Zr–O bond cleavage in Zr(OH)3-OZr(OH)3 (a cluster model of ZrO2) by aqueous NH2OH attacking through its O atom, 3 additional explicit water molecules, 1 M etchant, alternative to the lowest pathway found, incoming group binds to the metal first | LC-ωPBE-D3(BJ)/SMD//B3LYP-D4 (remark: this method missed its lab check; the metal has fewer neighbors than in many solids, so may react far more easily than its film; the metal may hold too few waters; ωB97M-V's barriers on metals are below measured ones; forms with a further bridge, which can be much lower, were left out) | Gibbs energy of activation at 25 °C taken as the largest increase from the reactants or any preceding minimum 72.8 kJ mol⁻¹
hydrogen-passivated Si(100)-2×1 surface with one H bonded to each dimer Si atom, reaction Si-H* + ZrCl4 → Si-Cl* + ZrHCl3 (ligand's swap with surface hydrogen), lateral cell size 1.18 nm² | rev-vdW-DF2//r2SCAN+rVV10 (remark: not checked against measurements) | reactant Ead (negative for exothermic adsorption) -0.47 eV | ΔE_rxn (separated reactants → separated products) 1.16 eV | pre-desorption reaction energy E_rxn (vs. separated reactants) 0.43 eV | energy of desorption of the volatile reaction product 0.73 eV
elementary step CCN* → CN* + C* on NiSi2(111) with Si termination | r2SCAN+rVV10//rev-vdW-DF2 (remark: not checked against measurements) | surface reaction energy ΔE, each adsorbate in its own cell 1.45 eV
fcc Cu Σ13 (431)[-111] symmetric tilt GB with Mn at the boundary, substitutional solute on the Cu site, 1.02 atoms nm⁻² | r2SCAN + Landauer transport (remark: this method missed its lab check on pure metals' clean boundaries; the functionals differ widely on the added resistance; what a magnetic solute adds depends strongly on the functional; may not be converged) | specific resistance of the spin-up channel 0.288 fΩ m² | RA of the spin-down channel alone 0.332 fΩ m²
gas-phase reaction WH2⁻ → WH⁻ + H | ωB97M-V//ωB97X-D3(BJ) (remark: not checked against measurements) | energy of dissociation at 0 K 2.66 eV
non-crystalline Ga-Zn oxide of metal composition Ga:Zn = 2:1, Ga atom (bonded to 5 O; 3.71 Å from the defect) at interstitial H (charge -1; as H on metal; nearest metals Ga at 1.6 Å, Zn at 1.8 Å, Ga at 2.9 Å, Ga at 3.2 Å and Zn at 3.2 Å) | r2SCAN meta-GGA (remark: such values missed their lab check; a learned potential made the glass; usually not the lowest form at this charge; includes a lasting rearrangement of the glass) | NQCC C_Q for Ga-71 -13.5 MHz | quadrupolar asymmetry parameter ηQ 0.64
(0001)-oriented α-Al2O3 with its surface hydroxylated to 15.3 bridging OH per nm², C atom (bonded to 3 H and Al; one of 2 alike) of intact adsorbed AlMe2(OiPr), coverage 0.73 × 10¹⁴ cm⁻² | r2SCAN ΔSCF on r2SCAN+rVV10 geometries (remark: its lab check passed, but had no case like this) | C 1s XPS peak position on a binding-energy scale zeroed at the adsorbate-free surface's vacuum level and calibrated with one measured line 287.44 eV
bare Ru(0001) surface, ordered monolayer of the phosphonic acid C12H24F3O3P (R-PO(OH)2 → RPO3H* + ½ H2, R = 12,12,12-trifluorododecyl), Γ = 3.97 molecules nm⁻², 1/cell | optB88-vdW on rev-vdW-DF2 geometries (remark: not checked against measurements; noisy by about 0.05 eV) | substrate work function before coating 5.32 eV